First-principles data

With LDA, we obtain for CdMg2Zn2STe4 in Cm (remark: doubtful: it includes the strain energy of another functional's geometry) a mixing energy relative to CdZn₄STe₄ and CdMg₄STe₄ in the Imm2 structure of 10.92 meV per atom.